First-principles data

B2GP-PLYP-D3(BJ)//ωB97X-D3(BJ) run on the gas-phase dissociative electron attachment e⁻ + AlF(OH)2 → AlF(OH)⁻ + OH (remark: not checked against measurements) finished: reaction threshold energy from thermochemistry at 0 K = 3.88 eV
PBE0-D3(BJ)//ωB97X-D3(BJ) run on gas-phase ion-pair formation e⁻ + BEt → B⁻ + C2H5⁺ + e⁻ (remark: not checked against measurements) finished: reaction threshold energy from thermochemistry at 0 K = 11.38 eV
r²SCAN-D4//ωB97X-D3(BJ) run on gas-phase dissociative electron attachment e⁻ + GeMe3(iPr) → GeMe2(iPr) + CH3⁻ (remark: not checked against measurements) finished: reaction threshold energy from thermochemistry at 0 K = 3.29 eV
PBE0-D3(BJ)//ωB97X-D3(BJ) run on the gas-phase dissociative electron attachment e⁻ + GaPhCl2 → GaPhCl⁻ + Cl (remark: not checked against measurements) finished: reaction threshold energy from thermochemistry at 0 K = 2.29 eV
ωB97M-V//ωB97X-D3(BJ) run on gas-phase dissociative ionization e⁻ + IrMeCl → IrMe + Cl⁺ + 2 e⁻ (remark: not checked against measurements; a ground state's spin is unsure) finished: reaction threshold energy from thermochemistry at 0 K = 16.34 eV
CCSD(T)//ωB97X-D3(BJ) run on Br⁻ formation from gas-phase SiBr by electron attachment with loss of atomic Si (remark: not checked against measurements) finished: reaction threshold energy from thermochemistry at 0 K = 0.41 eV
CCSD(T)//ωB97X-D3(BJ) run on H⁻ formation from gaseous Co(O)H2 by electron-induced ion-pair dissociation, leaving a rearranged Co(O)H⁺ fragment (remark: not checked against measurements; some of this molecule's thresholds have a large triples correction; spin-contaminated; a species has a lower, rearranged form; the neutral has a lower form) finished: reaction threshold energy from thermochemistry at 0 K = 7.68 eV
PBE0-D3(BJ)//ωB97X-D3(BJ) run on gas-phase dissociative electron attachment e⁻ + CuCp(C2H4) → Cu(C2H4)⁻ (as loosely held pieces) + Cp (remark: not checked against measurements) finished: reaction threshold energy from thermochemistry at 0 K = 2.76 eV
PBE0-D3(BJ)//ωB97X-D3(BJ) run on gas-phase DEA reaction GaHI + e⁻ → GaI⁻ + H (remark: not checked against measurements) finished: reaction threshold energy from thermochemistry at 0 K = 0.50 eV
r²SCAN-D4//ωB97X-D3(BJ) run on the gas-phase dissociative ionization e⁻ + Mo(iPrCp)H2 → Mo(iPrCp)H + H⁺ + 2 e⁻ (remark: not checked against measurements; a ground state's spin is unsure) finished: reaction threshold energy from thermochemistry at 0 K = 16.43 eV
r²SCAN-D4//ωB97X-D3(BJ) run on the gas-phase dissociative ionization e⁻ + SiCl2BrI → SiCl2Br + I⁺ + 2 e⁻ (remark: not checked against measurements) finished: reaction threshold energy from thermochemistry at 0 K = 13.30 eV
ωB97M-V//ωB97X-D3(BJ) run on the gas-phase dissociative electron attachment e⁻ + P(OH) → P⁻ + OH (remark: not checked against measurements) finished: reaction threshold energy from thermochemistry at 0 K = 3.04 eV
r²SCAN-D4//ωB97X-D3(BJ) run on ionizing electron–ScCl2(SH) collision producing ScCl2 + SH⁺ + 2e in the gas phase (remark: not checked against measurements) finished: reaction threshold energy from thermochemistry at 0 K = 14.40 eV
CCSD(T)//ωB97X-D3(BJ) run on gas-phase dissociative electron attachment e⁻ + PCl2(SMe) → PCl(SMe) + Cl⁻ (remark: not checked against measurements) finished: reaction threshold energy from thermochemistry at 0 K = -0.26 eV
ωB97M-V//ωB97X-D3(BJ) run on gas-phase dissociative attachment (e + Ge(SH) → SH + Ge⁻) (remark: not checked against measurements) finished: reaction threshold energy from thermochemistry at 0 K = 2.15 eV
CCSD(T)//ωB97X-D3(BJ) run on ion-pair production in the gas phase (e + GeOF2 → GeOF⁺ + F⁻ + e) (remark: not checked against measurements) finished: reaction threshold energy from thermochemistry at 0 K = 11.46 eV
PBE0-D3(BJ)//ωB97X-D3(BJ) run on the gas-phase ion-pair formation e⁻ + MoO2Me → MoO2⁻ + CH3⁺ + e⁻ (remark: not checked against measurements) finished: reaction threshold energy from thermochemistry at 0 K = 10.90 eV
ωB97M-V//ωB97X-D3(BJ) run on the gas-phase dissociative ionization e⁻ + HiPr-fmd → (CH3)2CHNHCHNC(CH3)2⁺ + H + 2 e⁻, parent molecule: N,N'-diisopropylformamidine finished: reaction threshold energy from thermochemistry at 0 K = 8.80 eV
PBE0-D3(BJ)//ωB97X-D3(BJ) run on gas-phase dissociative electron attachment e⁻ + Rh(EtCp)(CO)2 → Rh(CO)2⁻ + EtCp (remark: not checked against measurements) finished: reaction threshold energy from thermochemistry at 0 K = 1.66 eV
PBE0-D3(BJ)//ωB97X-D3(BJ) run on WHF4 + H⁻ channel of DEA to gaseous WH2F4 (remark: not checked against measurements) finished: reaction threshold energy from thermochemistry at 0 K = 1.48 eV
r²SCAN-D4//ωB97X-D3(BJ) run on gas-phase DEA reaction C2H3F + e⁻ → C2H3⁻ + F, parent molecule: fluoroethylene (remark: not checked against measurements) finished: reaction threshold energy from thermochemistry at 0 K = 4.72 eV
B2GP-PLYP-D3(BJ)//ωB97X-D3(BJ) run on the gas-phase dissociative electron attachment e⁻ + InHMe → InH⁻ + CH3 (remark: not checked against measurements) finished: reaction threshold energy from thermochemistry at 0 K = 0.81 eV
PBE0-D3(BJ)//ωB97X-D3(BJ) run on the gas-phase dissociative ionization e⁻ + dmae → (CH3)2NCH2CHO + H⁺ + 2 e⁻, parent molecule: 2-dimethylaminoethoxyl radical (remark: not checked against measurements) finished: reaction threshold energy from thermochemistry at 0 K = 14.58 eV
ωB97M-V//ωB97X-D3(BJ) run on HfCl4⁺ + NH3 + 2e⁻ channel in electron ionization of gas-phase HfCl4(NH3) (remark: not checked against measurements) finished: reaction threshold energy from thermochemistry at 0 K = 12.40 eV
r²SCAN-D4//ωB97X-D3(BJ) run on the gas-phase dissociative ionization e⁻ + Al(OMe)3 → Al(OMe)2⁺ + OCH3 + 2 e⁻ (remark: not checked against measurements) finished: reaction threshold energy from thermochemistry at 0 K = 11.56 eV
CCSD(T)//ωB97X-D3(BJ) run on electron-induced heterolysis of gas-phase Ir(NH3) into the Ir anion and the NH3 cation (remark: not checked against measurements) finished: reaction threshold energy from thermochemistry at 0 K = 9.53 eV
B2GP-PLYP-D3(BJ)//ωB97X-D3(BJ) run on the gas-phase dissociative ionization e⁻ + Mo(PhEt)(CO)3 → Mo(PhEt)(CO)2⁺ + CO + 2 e⁻, PhEt: ethylbenzene (remark: not checked against measurements) finished: reaction threshold energy from thermochemistry at 0 K = 9.30 eV
ωB97M-V//ωB97X-D3(BJ) run on the gas-phase dissociative ionization e⁻ + CF3OO → CF3 + O2⁺ + 2 e⁻, parent molecule: trifluoromethylperoxyl radical (remark: not checked against measurements) finished: reaction threshold energy from thermochemistry at 0 K = 13.96 eV
B2GP-PLYP-D3(BJ)//ωB97X-D3(BJ) run on dissociative attachment (e + SI → S⁻ + I, gas phase) (remark: not checked against measurements) finished: reaction threshold energy from thermochemistry at 0 K = 0.10 eV
PBE0-D3(BJ)//ωB97X-D3(BJ) run on HCHO + H⁻ channel of DEA to gaseous OCH3, parent molecule: methoxy radical (remark: not checked against measurements) finished: reaction threshold energy from thermochemistry at 0 K = 0.48 eV
ωB97M-V//ωB97X-D3(BJ) run on gas-phase dissociative electron attachment e⁻ + ZnEt2(py) → ZnEt(py) + C2H5⁻, py: pyridine (remark: not checked against measurements) finished: reaction threshold energy from thermochemistry at 0 K = 3.00 eV
PBE0-D3(BJ)//ωB97X-D3(BJ) run on the gas-phase ion-pair formation e⁻ + Zr(MeCp)Me → ZrMe⁺ + MeCp⁻ + e⁻ (remark: not checked against measurements) finished: reaction threshold energy from thermochemistry at 0 K = 9.10 eV